## tetragonal BaO3Ti (No. 99), Zn interstitial defect (Zn_{i})
HSE06 + a hydrogenic model with r2SCAN's band mass results
remark: the perfect host is probably unstable at 0 K; a lower state may be missing; the host's gap is unsure; this method missed its lab check
(2+/+) defect level above the top of the valence band: 3.37 eV
(2+/+) defect level below the bottom of the conduction band: 0.00 eV
(+/0) defect level above the top of the valence band: 3.37 eV
donor ionization energy (+/0): 0.00 eV

## diamond cubic Si (Fd-3m), interstitial Os, in its lowest form at each charge
DFT-r2SCAN results
remark: one charge would lose its carrier to a band
acceptor ionization energy (0/-): 0.81 eV
∂(ε(0/-1) − E_VBM)/∂P: -16 meV/GPa
∂(E_CBM − ε(0/-1))/∂P: -1 meV/GPa
expt.: Si (Fd-3m): defect level below the conduction band 0.22 eV (for Os, acceptor, interstitial (uncertain))

## sphalerite TeZn, Ge at the Zn position (GeZn)
G₀W₀@r2SCAN + r2SCAN+rVV10 relaxation energies results
remark: a charge may not be stable; spin-orbit coupling matters here, and is left out; not converged with the cell's size; not checked against measurements
(0/2-) defect level above the top of the valence band: 2.54 eV

## freestanding 1T-ZrSe2 monolayer with one H adatom
r2SCAN+rVV10 results
remark: depends on the cell's size; the same atoms are lower as another defect; such values missed their lab check
acceptor ionization energy (0/-): 0.97 eV
(0/-) defect level below the bottom of the conduction band: -0.13 eV
charge-state transition energy E(0/-1) on the absolute vacuum scale: -5.02 eV

## freestanding 1T-PtS2 monolayer with one Bi adatom
r2SCAN+rVV10 results
remark: such values missed their lab check
(2+/+) defect level above the top of the valence band: -0.51 eV
(2+/+) defect level below the bottom of the conduction band: 2.57 eV
charge-state transition energy E(+2/+1) on the absolute vacuum scale: -7.19 eV
acceptor ionization energy (0/-): 1.54 eV
(0/-) defect level below the bottom of the conduction band: 0.52 eV
charge-state transition energy E(0/-1) on the absolute vacuum scale: -5.14 eV

## ordered Hf0.5Zr0.5O2 (No. 4), Ti at the Hf position (TiHf), ordered phase of the alloy
DD-RSH-CAM results
remark: less sure for a partly filled d or f shell; this method missed its lab check
acceptor ionization energy (0/-): 4.16 eV
(0/-) defect level below the bottom of the conduction band: 2.58 eV
(-/2-) defect level above the top of the valence band: 5.74 eV
(-/2-) defect level below the bottom of the conduction band: 1.00 eV

## alpha-GeTe, Li interstitial defect (Li_{i})
DD-RSH-CAM + a hydrogenic model with r2SCAN's band mass results
remark: a lower state may be missing; spin-orbit coupling matters here, and is left out; this method missed its lab check
(+/0) defect level above the top of the valence band: 0.55 eV
donor ionization energy (+/0): 0.00 eV

## polar orthorhombic O2Zr, Ru at the Zr position (RuZr)
DD-RSH-CAM results
remark: not converged with the cell's size; less sure for a partly filled d or f shell; the carriers may be the host's own; a charge may not be stable
(4+/3+) defect level above the top of the valence band: 0.31 eV
(4+/3+) defect level below the bottom of the conduction band: 6.16 eV

## free-standing 2H-MoSe2 monolayer with an adsorbed Mo atom
rev-vdW-DF2 results
remark: the same atoms are lower as another defect; such values missed their lab check
(-/2-) defect level above the top of the valence band: 1.87 eV
(-/2-) defect level below the bottom of the conduction band: -0.37 eV
charge-state transition energy E(-1/-2) on the absolute vacuum scale: -3.67 eV

## O4SiZr (No. 141), Cl at the O position (ClO)
r2SCAN with HSE06 band edges results
remark: the host's gap may be too narrow; the carriers probably lie mostly on the host's atoms; this method missed its lab check
(+/-) defect level above the top of the valence band: 5.00 eV
(+/-) defect level below the bottom of the conduction band: 1.45 eV

## cubic CaF2, W at the Ca position (WCa)
r2SCAN with HSE06 band edges results
remark: spin-orbit coupling matters here, and is left out; less sure for a partly filled d or f shell; the host's gap may be too narrow
(2+/+) defect level above the top of the valence band: 5.62 eV
(2+/+) defect level below the bottom of the conduction band: 3.82 eV
(+/0) defect level above the top of the valence band: 7.54 eV
donor ionization energy (+/0): 1.91 eV

## substitutional H on the S site in freestanding 1T-HfS2 monolayer
r2SCAN+rVV10 with spin–orbit coupling results
remark: a shallow level, mostly set by the cell's size; depends on the cell's size; such values missed their lab check
(+/0) defect level above the top of the valence band: 1.33 eV
donor ionization energy (+/0): 0.23 eV
charge-state transition energy E(+1/0) on the absolute vacuum scale: -5.31 eV

## ferroelectric orthorhombic HfO2, Ti at the Hf position (TiHf)
DD-RSH-CAM results
remark: less sure for a partly filled d or f shell; this method missed its lab check
acceptor ionization energy (0/-): 4.15 eV
(0/-) defect level below the bottom of the conduction band: 2.96 eV
(-/2-) defect level above the top of the valence band: 5.85 eV
(-/2-) defect level below the bottom of the conduction band: 1.25 eV

## c-BP, Al interstitial defect (Al_{i})
r2SCAN with HSE06 band edges results
remark: a lower state may be missing; an unsure finite-size correction; a charge may not be stable
(2+/+) defect level above the top of the valence band: 1.57 eV
(2+/+) defect level below the bottom of the conduction band: 0.39 eV

## zinc-blende Ge0.5Si0.5 (No. 216), Mn at the Ge position (MnGe)
DD-RSH-CAM results
remark: less sure for a partly filled d or f shell; a charge may not be stable; this method missed its lab check
(-/2-) defect level above the top of the valence band: 0.82 eV
(-/2-) defect level below the bottom of the conduction band: 0.19 eV

## wurtzite CdS (No. 186), Al interstitial defect (Al_{i})
G₀W₀@r2SCAN + r2SCAN+rVV10 relaxation energies results
remark: a lower state may be missing; the guest may have taken a host atom's site; a charge may not be stable; not converged with the cell's size; not checked against measurements
(2+/+) defect level above the top of the valence band: 1.91 eV